DFT results

r2SCAN+rVV10 run on pristine InAs(110), etch step *InBr2 + HBr(g) → *InBr2-Br + H (on 1 Br) (HBr splitting its H-Br bond; once the site has reacted with 2 HBr), 1.57 nm² surface cell (remark: its k-points omit Γ, so the gap may be too wide; the reference surface relaxed to a lower form; the site starts with other ligands than the equation's) finished: highest occupied level of the slab relative to the vacuum level before reaction = -5.90 eV, lowest unoccupied orbital energy of the initial slab on the absolute vacuum scale = -4.19 eV
DFT (PBEsol) run on Nb_4/Gr, lowest-energy structure found, unreacted with the surface (remark: the same calculation in r2SCAN+rVV10 missed its lab check) finished: island binding energy per atom with respect to well-separated adatoms (> 0 if bound) = 2.71 eV, E_detach (one atom to an isolated adatom) = 3.39 eV, excess energy per atom relative to the bulk metal = 3.00 eV, binding energy relative to separate adsorbed clusters of 2 and 2 atoms (positive if bound) = 4.90 eV